Calculated properties

[SCAN+rVV10] BaCdPt4 (F-43m), on the lattice of BaPt4In: theoretical band gap = 0.0 eV
[MS2] CsTlIn2Cl4 (P2/m): theoretical band gap = 2.3 eV
[RS-DDH] GaInSe2 (P3m1), +1.5% shear strain between [11-20] and [0001]: theoretical band gap = 1.4 eV
[DFT-LDA] Hf2Sn (Cmmm), -1% biaxial strain in the (100) plane: theoretical band gap = 0.0 eV
[HSE06 hybrid DFT] AgAu2Mg2Y2Zn (P-4m2): theoretical band gap = 0.0 eV
[HSE06 hybrid DFT] MoPdTi2 (P4/mmm): theoretical band gap = 0.0 eV
[r2SCANh+SOC] Ge4Mg2Se3Te3 (Cm): theoretical band gap = 1.0 eV
[optB88-vdW] Ge2N3P (P21) (remark: doubtful: it relaxed to a cell whose proportions differ from the given one's by over 8%): theoretical band gap = 0.4 eV
[optB88-vdW] Cs4TeSeS4 (Cm): theoretical band gap = 1.0 eV
[HSE06 hybrid DFT] AlBNP (P3m1): theoretical band gap = 2.1 eV
[DFT (PBEsol)] B2MgS3Se (Cm), +1.5% biaxial strain in the (100) plane: theoretical band gap = 1.7 eV
[rSCAN] CdTe4Zn3 (Pmm2): theoretical band gap = 1.5 eV
[WC] Mo2NbW5 (I4/mmm): theoretical band gap = 0.0 eV
[HSE06 hybrid DFT] Ba2O5Sc2 (P4/mmm), at 3 GPa: theoretical band gap = 3.0 eV
[DFT-LDA] Fe5Ni (P4/mmm), -3% uniaxial strain along [001] (remark: not the ground state): theoretical band gap = 0.0 eV
[HSE06 hybrid DFT] O6P2Sr (C2/m): theoretical band gap = 6.2 eV; vs observed: O6P2Sr (amorphous): optical gap 6.8 eV (VUV transmission edge)